Simulation summary

Zn5AgPt4 [P4/mmm, tetragonal] by hybrid DFT (HSE06) (remark: doubtful: it includes the strain energy of another functional's geometry) -> ΔEf -0.59 eV/atom
PbK2SSe [P2_1/m, monoclinic] by DFT (r2SCAN) -> ΔEf -1.07 eV/atom
Ga3PtSr [I4mm, tetragonal] by DFT (r2SCAN) -> ΔEf -0.74 eV/atom
Zr2CoGe2 [C2/m] by hybrid DFT (HSE06) -> ΔEf -0.71 eV/atom
Sr4NiO6 [R-3c] by DFT-PBEsol -> ΔEf -2.33 eV/atom
In2Ag2Au7 [C2/m, monoclinic] by DFT-PBEsol -> ΔEf -0.06 eV/atom
AlRh2Nb [P4/mmm, tetragonal] by hybrid DFT (HSE06) (remark: doubtful: it includes the strain energy of another functional's geometry) -> ΔEf -0.98 eV/atom
Nb2TiVO8 [Cmmm] by r²SCAN+D3(BJ)-ATM (remark: doubtful: it includes the strain energy of another functional's geometry) -> ΔEf -2.94 eV/atom
C14 Laves phase Mg2Ba by PET-MAD-S 1.6 (machine-learned potential) -> ΔEf -0.13 eV/atom; vs measured: formation enthalpy -6.4 kJ/mol (MgZn2 type (C14), 298 K)
Pt2CoW [I4/mmm, tetragonal] by DFT (r2SCAN) -> ΔEf -0.15 eV/atom
ZnNi2Co [I4/mmm, tetragonal] by DFT (LDA) (remark: doubtful: it includes the strain energy of another functional's geometry) -> ΔEf -0.04 eV/atom
Sn2Al3CoY3 [P-62m, hexagonal] by DFT-PBEsol -> ΔEf -0.67 eV/atom
Ra2SrPtO6 [Fm-3m] by DFT (r2SCAN) -> ΔEf -2.04 eV/atom
SnCuAu2 [R3m, rhombohedral] by TM (remark: doubtful: it includes the strain energy of another functional's geometry) -> ΔEf 0.00 eV/atom
PbFAt [P4/nmm] by rev-vdW-DF2 -> ΔEf -1.58 eV/atom
Mn2Fe2Ni3 [R3m] by DFT (r2SCAN) -> ΔEf 0.03 eV/atom
AgRbH2Br4 [I222, orthorhombic] by PET-OMat-S (machine-learned potential) -> ΔEf -0.78 eV/atom
Al2Rh3IrW2 [I4mm, tetragonal] by hybrid DFT (HSE06) -> ΔEf -0.77 eV/atom
BiAlPb2O6 [Fm-3m, cubic] by DFT (LDA) (remark: doubtful: it includes the strain energy of another functional's geometry) -> ΔEf -1.69 eV/atom
SnTaSe2 [P-6m2, hexagonal] by MACE-MPA-0 (machine-learned potential) -> ΔEf -0.62 eV/atom
RuBa2O2Se2 [C2/m, monoclinic] by hybrid DFT (HSE06) -> ΔEf -1.82 eV/atom
NbCu2 [P6/mmm] by PET-MAD-S 1.6 (machine-learned potential) -> ΔEf 0.02 eV/atom
Mg2TiO4 [P4122] by AM05 (remark: doubtful: it includes the strain energy of another functional's geometry) -> ΔEf -2.85 eV/atom; vs measured: Mg2TiO4 (Fd-3m): formation enthalpy -2164 kJ/mol (298 K)
RuV2 [P-3m1, trigonal] by r²SCAN+D3(BJ) -> ΔEf -0.28 eV/atom